Calculated properties

Within rev-vdW-DF2//r2SCAN+rVV10, the etch step (*Si)2(*SiCl)GeCl + HCl(g) → (*Si)(*SiCl)GeCl2 + *SiH (HCl breaking the Ge-Si back bond; Ge in place of the reacting Si atom) on Si(100)-(2×1), with one Cl on each dimer atom (1.18 nm² cell) (remark: not checked against measurements) is found to have a binding energy of the reactant on the surface before reaction (negative if bound) of -0.16 eV and a reaction energy from the separated reactants to the product of 0.43 eV.

The reaction SiH3CH3(g) → SiH3* + CH3* (dissociative adsorption) at neighbouring atoms of two dimers in one row (bare Ge and bare Ge) on Si(001)-(2×1):H surface, apart from the reacting sites (2.36 nm² slab cell) was studied in HSE06-D3(BJ)//r2SCAN+rVV10 (remark: not checked against measurements), where its pre-reaction adsorption energy, negative when bound equals -0.56 eV and its reaction energy relative to the separated reactants equals -2.09 eV.

The reaction CH3(g) + H* → CH4(g) (abstraction by a radical) at a surface P atom on H-covered 2×2 InP(001) surface (1.39 nm² periodic cell with one H atom on every dimer) was studied in RPBE//r2SCAN+rVV10 (remark: not checked against measurements), where its pre-reaction adsorption energy, negative when bound equals 0.02 eV, its net reaction energy including product desorption, from separated reactants to separated products equals -1.49 eV, its reaction energy excluding product desorption (separated reactants to adsorbed products) equals -1.36 eV and its desorption energy of the gas-phase product equals -0.13 eV.

The etch step COF2(g) → COF (on 1 O) + F (on 1 W) (COF2 breaking its C-F bond) on clean m-WO3(001) (lateral cell area of 1.08 nm²) was studied in rev-vdW-DF2//r2SCAN+rVV10 (remark: not checked against measurements), where its binding energy of the reactant on the surface before reaction (negative if bound) equals -0.58 eV and its reaction energy from the separated reactants to the product equals 0.15 eV.

The ligand transfer F* + SiCl2(CH3)2 → Cl* + SiFCl(CH3)2, which hands Cl to a top Mg atom (originally bonded to 5 F) on MgF2 (110) (lateral cell area of 1.58 nm²) was studied in rev-vdW-DF2//r2SCAN+rVV10 (remark: not checked against measurements), where its binding energy of the reactant on the surface before reaction (negative if bound) equals -0.88 eV and its E(adsorbed products) − E(separated reactants) equals -0.68 eV.

The reaction SiCl2(g) + Cl* → SiCl3* (insertion in a surface bond) at a surface Si atom on Cl-covered Si(001)-2×1, with one P atom just under the site (2.36 nm² cell) was studied in HSE06-D3(BJ)//r2SCAN+rVV10 (remark: not checked against measurements; its electronic state is in doubt), where its pre-reaction adsorption energy, negative when bound equals -0.41 eV and its reaction energy relative to the separated reactants equals -1.56 eV.

The reaction BH3(g) → BH2* + H* (dissociative adsorption; BH2 goes to the C atom and H to the Si atom) at an atom of a step's edge and a top atom bonded to it (bare Si and bare C) on otherwise H-terminated 4H-SiC(000-1) with bilayer steps (2.62 nm² slab cell) was studied in r2SCAN+rVV10 (remark: not checked against measurements), where its pre-reaction adsorption energy, negative when bound equals -2.09 eV and its reaction energy relative to the separated reactants equals -3.35 eV.

The ligand transfer F* + Si(CH3)4 → CH3* + SiF(CH3)3, which hands CH3 to a top Sc atom (originally bonded to 5 F) on ScF3(100) (5-fold-coordinated site) (lateral cell area of 1.62 nm²) was studied in ωB97M-V//r2SCAN+rVV10 (remark: not checked against measurements), where its binding energy of the reactant on the surface before reaction (negative if bound) equals -0.84 eV, its E(adsorbed products) − E(separated reactants) equals 0.05 eV and its ΔE_rxn (separated reactants → separated products, lowest-energy surface configuration found) equals 1.20 eV.

Within HSE06-D3(BJ)//r2SCAN+rVV10, the reaction Zr-O-H* + Hf(NMe2)4 → Zr-O-Hf(NMe2)3* + HNMe2 (next cycle's ligand exchange; following O-H* + ZrCl4 → O-ZrCl3* + HCl and then O-ZrCl3* + H2O → O-ZrCl2(OH)* + HCl and then O-ZrCl2(OH)* + H2O → O-ZrCl(OH)2* + HCl and then O-ZrCl(OH)2* + H2O → O-Zr(OH)3* + HCl; the grafted Zr is bonded to one O and one OH of the surface) on α-cristobalite SiO2(101) with 4.9 Q3 silanols (single Si-OH) per nm² (1.63 nm² slab cell) (remark: not checked against measurements) is found to have a pre-reaction adsorption energy, negative when bound of -1.95 eV, a net reaction energy including product desorption, from separated reactants to separated products of -1.39 eV, a best-site reaction energy including product desorption, from separated reactants to separated products (best of the sites found) of -1.70 eV, a reaction energy excluding product desorption (separated reactants to adsorbed products) of -2.81 eV and a desorption energy of the gas-phase product of 1.41 eV.

Within HSE06-D3(BJ)//r2SCAN+rVV10, the etch step PF3(g) → F (on 1 In and 1 Zn) + PF2 (on 1 O) (PF3 breaking its P-F bond) on unpassivated surface of amorphous InGaZnO4 (periodic slab with a lateral area of 1.16 nm²) (remark: not checked against measurements; one patch of a glass that a learned potential made) is found to have an initial-state adsorption energy Ead (negative for binding) of -0.63 eV and a reaction energy from separated reactants to product of -1.39 eV.

The reaction NH3(g) → NH2* + H* (dissociative adsorption; NH2 goes to the Al atom and H to the N atom) at two bonded surface atoms (bare Al and bare N) on clean AlN(10-10) surface (1.23 nm² slab cell) was studied in RPBE//r2SCAN+rVV10 (remark: not checked against measurements), where its pre-reaction adsorption energy, negative when bound equals -1.37 eV and its reaction energy relative to the separated reactants equals -1.94 eV.

Within HSE06-D3(BJ)//r2SCAN+rVV10, the ligand transfer F* + AlCl3 → Cl* + AlFCl2, which hands Cl to a top Zr atom (originally bonded to 6 F) on ZrF4 (β polymorph), (100) surface (lateral cell area of 1.54 nm²) (remark: not checked against measurements) is found to have a binding energy of the reactant on the surface before reaction (negative if bound) of -1.65 eV, a reaction energy ΔE = E(separated products) − E(separated reactants) of 0.02 eV, an E(adsorbed products) − E(separated reactants) of -1.72 eV and a desorption energy of the volatile product of 1.74 eV.